First-principles data

Task: estimate the r2SCAN+U result for CoInO<sub>5</sub>Sr<sub>2</sub> in Cmc2<sub>1</sub>.
Answer: mean Sr on-site force constant 131 N/m, mean Co on-site force constant 255 N/m, mean In on-site force constant 239 N/m and mean O on-site force constant 149 N/m